orthorhombic NaZnSiO3(OH) (P212121, No. 19)
functional: r²SCAN+rVV10
magnetic moment per atom: 0.00 Bohr magnetons per atom

WCoMgCl$_{7}$ (P2/c)
functional: r²SCAN+U+rVV10
calculated min. direct gap: 2.60 eV

ZnPt$_{2}$Ca$_{2}$ (Cmmm)
functional: r2SCAN meta-GGA
formation energy: -0.81 eV atom⁻¹

MnScSi (Pnma)
functional: r2SCAN meta-GGA
crystallographic density D$_{x}$: 4.29 g/cc
decomposition energy (negative if stable): -35 meV/atom
cohesive energy per atom: 4.65 eV atom⁻¹
electronic DOS g(E$_{F}$): 0.70 per eV per atom
expt.: MnScSi (Fe2P type, P-62m): density 4.44 g/cm³ (X-ray density, X-ray diffraction)

PtF4 (Fdd2)
functional: r²SCAN+rVV10
crystallographic density D$_{x}$: 7.33 g/cc
decomposition energy (negative if stable): -139 meV/atom
cohesive energy per atom: 3.39 eV atom⁻¹
expt.: density 7.08 g/cm³

AgLa$_{2}$O$_{4}$ (I4/mmm)
functional: r2SCAN meta-GGA
crystallographic density D$_{x}$: 7.00 g/cc
decomposition energy (negative if stable): -8 meV/atom
cohesive energy per atom: 5.89 eV atom⁻¹
electronic DOS g(E$_{F}$): 0.08 per eV per atom

CrBe$_{2}$F$_{6}$ (P$\bar{1}$)
functional: r2SCAN meta-GGA
magnetic moment per atom: 0.00 Bohr magnetons per atom

CoTeO$_{3}$ (Pnma)
functional: r²SCAN+U+rVV10
mean atomic volume: 12.0 Å³ per atom